Calculated properties

| Compound | Case | Method | Remark | Result |
|---|---|---|---|---|
| reaction Rh(acac)(cod)* → Rh(acac)* + cod* on Rh(111) precovered with 7.6 O per nm² | 1.57 nm² cell, acac: acetylacetonate, cod: 1,5-cyclooctadiene | harmonic transition-state theory on r2SCAN+rVV10//rev-vdW-DF2 | the same calculation in rev-vdW-DF2 missed its lab check on clean surfaces' barriers; the layer has a lower arrangement that the search missed; the layer rearranges into a higher form than its reference, and a lower one may exist; the search may have missed a lower arrangement of the layer; only an estimate, as no saddle converged; the slab's lower magnetic state isn't used; may be too fast, as any rise to the separated fragments isn't counted | log10 of the reaction probability per collision from the gas (300 °C, if the layer doesn't block it) -0.1 |
| Mo((CH$_3$)$_3$CN)2(N(CH$_3$)$_2$)2* → Mo((CH$_3$)$_3$CN)2(CH$_3$NCH$_2$)(N(CH$_3$)$_2$)* + H* on Mo(321) at an B precoverage of 16.2 nm⁻² | surface cell area 1.67 nm² | harmonic transition-state theory on optB88-vdW//rev-vdW-DF2 | the same calculation in rev-vdW-DF2 missed its lab check on clean surfaces' barriers; the barrier may be far too high, as the path may not begin at the reactant's lowest pose; only an estimate, as no saddle converged; may be too fast, as any rise to the separated fragments isn't counted | log10 of the reaction probability per collision from the gas (300 °C) 0.0 |
| the reaction IrH(CO)4* → IrH(CO)3* + CO* on Ir(111) precovered with 5.8 NH per nm² | 1.03 nm² cell | harmonic transition-state theory on r2SCAN+rVV10//rev-vdW-DF2 | the same calculation in rev-vdW-DF2 missed its lab check on clean surfaces' barriers; the layer rearranges into a higher form than its reference, and a lower one may exist; an earlier saddle may be higher; may be too fast, as any rise to the separated fragments isn't counted | log10 of the reaction probability per collision from the gas (300 °C, if the layer doesn't block it) 0.0 |
| dissociation of adsorbed CH$_3$CH(CH$_3$)OH into adsorbed CH$_3$CH(CH$_3$)O and H on C$_2$H$_5$-precovered Ru(0001) (4.9 C$_2$H$_5$ per nm²) | surface cell area 1.02 nm² | harmonic transition-state theory on RPBE//rev-vdW-DF2 | the layer has a lower arrangement that the search missed; the search may have missed a lower arrangement of the layer; any barrier to entering the layer is left out; may be too fast, as any rise to the separated fragments isn't counted | log10 of the reaction probability per collision from the gas (300 °C, if the layer doesn't block it) -16.6 |